{"compound": "the reaction CH2NH2* → CH2NH* + H* on Al-terminated Al3Ti(110)", "method": "harmonic transition-state theory on rev-vdW-DF2", "remark": "this method missed its lab check on barriers", "log10 of the rate constant of the forward reaction in s⁻¹ at 200 °C": 4.0, "log10 of the rate constant of the forward reaction in s⁻¹ at 300 °C": 5.5, "log10 of the rate constant of the forward reaction in s⁻¹ at 400 °C": 6.6, "log10 of the reverse rate constant in s⁻¹ at 300 °C, per site at unit coverages": 5.9}
{"compound": "interstitial O in amorphous In-Ga-Zn oxide (In:Ga:Zn = 3:1:2)", "system": "at a site where it rests at charge 0 as a peroxide ion, with O bonded to In at 2.12 Å, In at 2.20 Å, and O bonded to Zn at 2.03 Å, In at 2.19 Å, In at 2.27 Å, Fermi level at the conduction band minimum, against ½O2", "method": "DD-PBE0", "remark": "a learned potential made the glass; not checked against measurements, and a related check on crystals missed; a single hole may be bound too weakly; one site in one model", "formation energy in charge state -1 [eV]": 0.06}
{"compound": "non-crystalline In–Ga–Zn oxide with [In]:[Ga]:[Zn] = 3:1:1", "system": "O atom (neighbours Ga at 1.81 Å (which has 4 O), In at 2.08 Å (6 O), In at 2.17 Å (5 O)), undefected host, quenched structure no. 4", "method": "HSE06 ΔSCF on r²SCAN geometries", "remark": "not checked against measurements; a learned potential made the glass", "core-electron binding energy shift ΔCEBE of O 1s from the O mean in the defect-free film [eV]": -0.11}
{"compound": "AlCl₃ on O-precovered Ru(0001) (quarter monolayer, hcp hollows, 2×2 periodicity)", "system": "molecular adsorbate, areal density 0.99 nm⁻²", "method": "r²SCAN+rVV10", "remark": "not checked against measurements; counts from the monomer, though the vapour can be largely dimers", "adsorption energy (negative if bound) [eV]": -2.55}
{"compound": "hydroxylated monoclinic ZrO2(-111), with 4.5 bridging OH per nm²", "system": "reaction [C4H9S]* + Hf(NMe2)4 → NMe2* + [C4H9S]Hf(NMe2)3 (Hf(NMe2)4 = tetrakis(dimethylamido)hafnium) at a full inhibitor layer of butanethiol (bound by BuSH + OH* → C4H9S* + H2O; 3.0 per nm²), 1.33 nm² cell", "method": "r²SCAN+rVV10", "remark": "not checked against measurements", "ΔEr for non-interacting reactants going to non-interacting products [eV]": 0.67}
{"compound": "zincblende gallium arsenide", "space_group": "F4̄3m", "system": "tantalum interstitial", "method": "DFT (r2SCAN)", "QTAIM charge of the Ta atom with the defect in the +2 charge state [e]": 1.10, "QTAIM charge of the Ta atom with the defect in the +1 charge state [e]": 0.97, "QTAIM charge of the Ta atom with the defect in the 0 charge state [e]": 0.88}
{"compound": "BC* dissociation into B* and C* on Rh(211)", "method": "optB88-vdW//rev-vdW-DF2", "remark": "not checked against measurements", "energy change of the surface reaction, each species adsorbed on its own [eV]": -0.66}
{"compound": "two-atom system of uncharged Mg and Zn in free space", "system": "state: lowest found, energy reference: free atoms", "method": "scalar-relativistic r²SCAN", "remark": "not checked against measurements", "V(r = 3 Å) [eV]": -0.069}
{"compound": "interstitial H near the interface of amorphous SiO₂ on amorphous InGaZnO₄ (model 2)", "system": "distance to interface 2 = 4.0 Å, in a-SiO₂, CN(O) = 1 at q = +1, CN(Si) = 1 at q = -1, EF - E_VBM(a-InGaZnO₄) = 0, μ referenced to H₂ molecules", "method": "hybrid DFT (HSE06)", "remark": "one site in one model; its depth differs with its charge; not checked against measurements", "defect formation energy in charge state +1 [eV]": -3.32}
{"compound": "amorphous Ga-Zn-O with Ga:Zn = 1:2", "system": "O atom (bonded to 2 Ga and 1 Zn at 1.82 to 1.92 Å), undefected host, quenched structure no. 2", "method": "r²SCAN with semicore states", "remark": "such values missed their lab check; a learned potential made the glass", "¹⁷O quadrupolar coupling constant C_Q [MHz]": 5.39}
{"compound": "two-atom system of uncharged Rb and Sb in free space", "system": "head-on impact, CM-frame energies, lowest electronic state obtained", "method": "scalar-relativistic PBE0", "remark": "not checked against measurements", "distance of closest approach at 1000 eV [Å]": 0.691, "distance of closest approach at 3000 eV [Å]": 0.4848}
{"compound": "TiO₂ (anatase, 8 f.u.) with Ti partially replaced by 1 In and 1 Sb", "system": "relaxed to zero stress, lowest-energy configuration sampled, SG P1, axes as in ideal anatase, a ≤ b", "method": "DFT (PBEsol)", "remark": "not checked against measurements; includes local shifts around the defects", "average a-axis polar displacement of titanium atoms [Å]": 0.024, "mean polar displacement Δ_Ti along b [Å]": 0.010, "average c-axis polar displacement of titanium atoms [Å]": 0.008}